formula & theory & remark & thermochemical threshold energy at 0 K [eV] \\
\hline
gas-phase DEA reaction SnOI$_{2}$ + e⁻ → SnOI + I⁻ & B2GP-PLYP-D3(BJ)//ωB97X-D3(BJ) & not checked against measurements & -0.90 \\